Calculated properties

adsorbate-free Ir (111) facet, Cl atom (bonded to Ta) of intact adsorbed TaCl5, θ = 0.98 nm⁻² by r2SCAN ΔSCF on r2SCAN+rVV10 geometries (remark: not checked against measurements) => initial-state part of the Cl 2p3/2 shift (relative to Cl bonded to Ta in gaseous TaCl5, a mean over 5 such atoms, after adding the adsorbate-free surface's work function) -0.54 eV
bare Si0.5Ge0.5(100), with buckled dimers (p(2×2)), Cl atom (bonded to Hf; one of 2 alike) of intact adsorbed HfCl4, coverage 0.82 per nm² by r2SCAN ΔSCF on r2SCAN+rVV10 geometries (remark: not checked against measurements; one random arrangement of the alloy) => ΔBE_initial(Cl 2p3/2) vs. Cl bonded to Hf in HfCl4(g) -0.46 eV